DFT results

Q: What does r2SCAN meta-GGA give for Lu2MnS4 in Fd-3m?
A: The formation energy from the elements is -1.99 eV per atom.

Task: estimate the RPBE result for the (011) surface of RhGe in Pnma (remark: on (011), next to Rh).
Answer: RPBE activation energy for H2 dissociation from the gas phase 0.269 eV, DFT-RPBE transition state energy for dissociative chemisorption of H2 0.27 eV and RPBE dissociative adsorption energy of H2 (adjacent fragments) 0.21 eV

Task: estimate the r2SCAN meta-GGA result for Bi6O5F8 in P2_1/c.
Answer: net magnetization 0.00 μ_B/atom

Q: What does r2SCAN+rVV10 give for Cd3ZnO4 in Pmn21?
A: The compression modulus is 120 GPa.